DFT results

Within PBEsol, interstitial sodium diffusion in beta-Ga2O3 (path: the lowest for long-range travel along one line, charge +1) (remark: not checked against measurements) is found to have an E_mig of 0.35 eV, a migration volume (positive if pressure raises the barrier) of 1.1 Å3, a dE_m/dε for in-plane biaxial strain, (001) plane (ε > 0 in tension) of -5 meV/% and a change in migration barrier per unit tensile strain, uniaxial stress along [100] of -28 meV/%.
Within PBEsol, interstitial Si in ScSi [Cmcm] (remark: the same calculation in r2SCAN missed its lab check on diffusion in compounds; a lower path may exist) is found to have an activation energy for migration along [010] of 2.02 eV and an E_f + E_m for diffusion along [010], stoichiometric crystal at 300 °C of 4.97 eV.
Zirconium diffusion via vacancies in AlNi [No. 221] (substituting for Al, as a complex with a vacant Al site) was studied in RPBE on r2SCAN geometries (remark: not checked against measurements; an upper bound; activation energies built on it missed their lab check), where its migration barrier in all three dimensions equals 1.91 eV and its highest saddle-point energy for solute jumps, relative to the most stable solute–vacancy pair equals 0.97 eV.
Va_Si-mediated Sn_Si diffusion in 4H-SiC (path: the lowest for long-range travel within one plane, charge -2) was studied in PBEsol (remark: not checked against measurements), where its E_mig equals 2.72 eV.
Tin diffusion via vacancies in ZrN [No. 225] (substituting for N, as a complex with a vacant N site) was studied in r2SCAN (remark: not checked against measurements; activation energies built on it missed their lab check), where its migration barrier in all three dimensions equals 3.09 eV and its highest saddle-point energy for solute jumps, relative to the most stable solute–vacancy pair equals 2.37 eV.
Within r2SCAN, Zn migration by the interstitial mechanism in Cu2O [Pn-3m] (path: the lowest for long-range travel, charge 0) (remark: not checked against measurements) is found to have an E_mig of 0.72 eV.
Within r2SCAN, Si_i in LaSi2 [No. 141] (remark: this method missed its lab check on diffusion in compounds; a lower path may exist) is found to have a basal-plane migration energy of 0.76 eV, an activation energy for diffusion in the basal plane (formation + migration), stoichiometric crystal at 300 °C of 3.33 eV, a migration energy along the c axis of 0.73 eV and a defect formation energy plus migration barrier along the c axis, stoichiometric crystal at 300 °C of 3.30 eV.
Va_Al-mediated Zn_Al diffusion in face-centered cubic Al (path: the lowest for long-range travel) was studied in PBEsol, where its E_mig equals 0.56 eV.
Within PBEsol, diffusion of the Ni self-interstitial along the (110) twin boundary in MnP-type NiSi (remark: not checked against measurements; a path might leave an antisite behind) is found to have a migration barrier along [1-10] of 1.27 eV, a lowest activation energy for migration along the boundary minus that in the bulk of -0.75 eV and a migration barrier in the easiest direction minus the bulk's, plus the segregation energy of -0.83 eV.
Pd_Al-V_Al pair in AlPd [No. 198] was studied in r2SCAN (remark: this method missed its lab check on diffusion in compounds), where its E_mig equals 1.17 eV and its E_a of diffusion including the defect formation energy, stoichiometric compound at 300 °C equals 4.24 eV.
Within r2SCAN, Al_Ca-V_Ca pair in CaAl4 [No. 139] (remark: this method missed its lab check on diffusion in compounds; a lower path may exist) is found to have a basal-plane migration energy of 1.87 eV and an activation energy for diffusion in the basal plane (formation + migration), stoichiometric crystal at 300 °C of 3.57 eV.
Interstitial silver diffusion in MoN [No. 62] (setting with b shortest and a longest) was studied in PBEsol on r2SCAN geometries (remark: not checked against measurements; the perfect host can distort, which makes this less sure), where its migration energy along [010] equals 3.05 eV, its migration barrier within the (001) plane equals 3.75 eV, its migration barrier in all three dimensions equals 3.66 eV, its E_sol of Ag at the highest saddle point (μ_Ag = E_bulk) equals 12.46 eV, its E_int − E_min, with E_int for the true interstitial and E_min for the lowest-energy form, on a host site equals 2.05 eV and its migration barrier for purely interstitial diffusion, without occupying a host lattice site equals 1.70 eV.
Within r2SCAN, Ru(ads) on the Os2Al3-type Ru2Al3(112) surface (Al/Ru termination) (most stable bulk-truncated termination) (remark: this method missed its lab check on pure metals' adatoms; a lower path may exist; uses lower magnetic states in which it wasn't relaxed; this ideal face wouldn't be stable in equilibrium) is found to have an activation energy for migration across [-110] of 1.82 eV and a diffusion activation energy normal to [-110], including the defect formation energy, for the stoichiometric crystal at 300 °C of 2.87 eV.
F migration by the interstitial mechanism in θ-Al2O3 [C2/m] (path: the lowest for long-range travel along one line, charge -1) was studied in r2SCAN (remark: not checked against measurements), where its E_mig equals 0.65 eV, its migration volume (positive if pressure raises the barrier) equals -2.6 Å3, its dE_m/dε for in-plane biaxial strain, (001) plane (ε > 0 in tension) equals 45 meV/% and its change in migration barrier per unit tensile strain, uniaxial stress along [100] equals 112 meV/%.
Pt migration by the vacancy mechanism in Ti5Si3 [P63/mcm] (on Ti's site, paired with a vacancy of Ti) was studied in RPBE on r2SCAN geometries (remark: not checked against measurements; a lower electronic state may exist; activation energies built on it missed their lab check), where its migration energy along [001] equals 2.66 eV, its upper bound on the migration barrier for three-dimensional diffusion equals 2.74 eV and its highest saddle-point energy for solute jumps, relative to the most stable solute–vacancy pair equals 2.00 eV.
Within RPBE, the Ti adatom on Si/Ti-terminated FeB-type TiSi(010) (ideal cut) (remark: the same calculation in r2SCAN missed its lab check on pure metals' adatoms; its lowest form is Ti on Si's site plus Si adatom; uses lower magnetic states in which it wasn't relaxed; this ideal face wouldn't be stable in equilibrium) is found to have an activation energy for migration across [001] of 1.42 eV, a diffusion activation energy normal to [001], including the defect formation energy, for the stoichiometric crystal at 300 °C of 2.40 eV and an E_saddle (⊥ [001], relative to the unreconstructed defect) of 0.82 eV.
Silicon diffusion via vacancies in Rh [No. 225] (substituting for Rh, as a complex with a vacant Rh site) was studied in RPBE on r2SCAN geometries (remark: not checked against measurements), where its migration barrier in all three dimensions equals 1.04 eV, its highest saddle-point energy for solute jumps, relative to the most stable solute–vacancy pair equals 0.39 eV and its vacancy–solute binding energy, positive for attraction equals 0.16 eV.
Cobalt diffusion via vacancies in Ti2N [No. 136] (substituting for Ti, as a complex with a vacant Ti site) was studied in RPBE on r2SCAN geometries (remark: not checked against measurements; activation energies built on it missed their lab check), where its migration barrier in all three dimensions equals 2.23 eV and its highest saddle-point energy for solute jumps, relative to the most stable solute–vacancy pair equals 1.72 eV.
Within optB86b-vdW on r2SCAN geometries, iron diffusion via vacancies in TiN [No. 225] (substituting for Ti, as a complex with a vacant Ti site) (remark: not checked against measurements; activation energies built on it missed their lab check) is found to have a migration barrier in all three dimensions of 3.04 eV and a highest saddle-point energy for solute jumps, relative to the most stable solute–vacancy pair of 1.47 eV.
Within RPBE, the Si adatom on Si-terminated fluorite NiSi2(311) (ideal cut, lowest-energy termination) (remark: the same calculation in r2SCAN missed its lab check on pure metals' adatoms; a lower path may exist; this ideal face wouldn't be stable in equilibrium) is found to have a migration barrier along [0-11] of 0.85 eV and an activation energy for migration across [0-11] of 1.06 eV.
Within PBEsol, diffusion of the Ru self-interstitial along the Σ7 (321)[-111] symmetric tilt grain boundary in CsCl-type RuAl (remark: not checked against measurements) is found to have a migration barrier along [-111] of 0.41 eV.
Within PBEsol, diffusion of the Si vacancy along the coincidence interface of C54 TiSi2(001) with Ti-terminated TiN(111) (4.2° twist, 7:19 matching of 2D unit cells, -3.1% and -3.6% strain on the TiN side, axes a, b, c in order of increasing length) (remark: the same calculation in r2SCAN missed its lab check; an idealized interface; not relaxed in its magnetic state; the interface was relaxed in a higher electronic state) is found to have a migration barrier along [110] of 0.97 eV, an in-plane diffusion barrier ⊥ [110] of 0.97 eV, a lowest activation energy for migration along the boundary minus that in the bulk of 0.49 eV and a migration barrier in the easiest direction minus the bulk's, plus the segregation energy of -1.14 eV.
Within RPBE, the Ca adatom on Si-terminated R-3m CaSi2(0001) (ideal cut, lowest-energy termination) (remark: the same calculation in r2SCAN missed its lab check on pure metals' adatoms; this ideal face wouldn't be stable in equilibrium) is found to have an energy barrier to migration of 0.36 eV.
Within RPBE, diffusion of the Si self-interstitial along the coincidence interface of tetragonal MoSi2(110) with N-terminated wurtzite AlN(000-1) (coincidence-site match of 4:9 surface cells, θ = 0.1°, AlN strain -2.8%, -3.1%) (remark: the same calculation in r2SCAN missed its lab check; an idealized interface) is found to have a migration barrier along [-111] of 1.34 eV, an in-plane diffusion barrier ⊥ [-111] of 1.34 eV, a lowest activation energy for migration along the boundary minus that in the bulk of 0.95 eV and a migration barrier in the easiest direction minus the bulk's, plus the segregation energy of -4.16 eV.